DFT results

formula; symmetry; case; method; result
intermetallic Mg3ZnCd; Cm, #8; -; LDA; N(E) within ~0.4 eV of E_F 0.317 states/eV per atom
NbW2MoSi8 (niobium tungsten molybdenum silicide); Cmmm, #65; -; PBEsol; "N(E) within ~0.4 eV of E_F 0.218 states/eV per atom; polycrystalline shear modulus in the Voigt-Reuss-Hill approximation 174.4 GPa; polycrystalline Young's modulus (Hill) 412.2 GPa; polycrystalline Poisson's ratio ν (Hill average) 0.182; longitudinal sound velocity v_l (polycrystalline) 7.508 km s⁻¹; aggregate shear-wave velocity V_S 4.682 km s⁻¹"
SrYAl2Ga2; Imm2; -; AM05; N(E) within ~0.4 eV of E_F 0.512 states/eV per atom
Al4In3P4Sb3; R3m, #160; -; rMS-RPBEl; N(E) within ~0.4 eV of E_F 0.107 states/eV per atom
C2Ge3La2SiW4; I4mm, #107; +1.6% strain applied along the [110] axis; rMS-RPBEl; N(E) within ~0.4 eV of E_F 0.447 states/eV per atom
intermetallic Ta5V; P4/mmm, #123; -; HSE06; N(E) within ~0.4 eV of E_F 1.098 states/eV per atom
LaCuSi3 (lanthanum copper silicide); Fmm2, #42; -; PBEsol; N(E) within ~0.4 eV of E_F 0.397 states/eV per atom
intermetallic Mg2Hg2RhNi; C2, #5; -; LDA; "N(E) within ~0.4 eV of E_F 0.424 states/eV per atom; alloy formation enthalpy from the I422 parent compounds Mg4RhNi and Hg4RhNi -85.71 meV/atom"
Zn2Hf2BiSb (zinc hafnium bismuth antimonide); Imma, #74; -; HISS; "N(E) within ~0.4 eV of E_F 0.310 states/eV per atom; alloy formation enthalpy from the P4/nmm parent compounds ZnHfBi and ZnHfSb 5.601 meV/atom"
YLuCo4Ge4 (yttrium lutetium cobalt germanide); Cmmm, #65; -; HSE06; "N(E) within ~0.4 eV of E_F 0.256 states/eV per atom; polycrystalline shear modulus in the Voigt-Reuss-Hill approximation 96.77 GPa; polycrystalline Young's modulus (Hill) 237.8 GPa; frequency of the highest optical mode at Γ in the computed cell 322.0 1/cm; alloy formation enthalpy from the I4/mmm parent compounds YCo2Ge2 and LuCo2Ge2 0.879 meV/atom; polycrystalline Poisson's ratio ν (Hill average) 0.229"
MnTe5; P2/m; -; r2SCAN; "N(E) within ~0.4 eV of E_F 0.308 states/eV per atom; largest atomic spin magnetic moment 4.258 μB"
Se3Sn3Te5Zr; P1, #1; -; rev-vdW-DF2; N(E) within ~0.4 eV of E_F 0.535 states/eV per atom